First-principles data

CuAu-ordered Ga0.5Al0.5As (P-4m2), substitutional lithium on the gallium site, chemically ordered alloy | DD-RSH-CAM | distance from the Li atom to its nearest neighbour, As (charge 0): 2.40 Å | displacement of the Li atom from the lattice site (charge 0): 0.02 Å | distance from the Li atom to its nearest neighbour, As (charge -1): 2.42 Å | displacement of the Li atom from the lattice site (charge -1): 0.02 Å | distance from the Li atom to its nearest neighbour, As (charge -2): 2.43 Å | displacement of the Li atom from the lattice site (charge -2): 0.03 Å
cubic GaAs, substitutional lithium on the gallium site | r2SCAN meta-GGA | distance from the Li atom to its nearest neighbour, As (charge -2): 2.37 Å | displacement of the Li atom from the lattice site (charge -2): 0.12 Å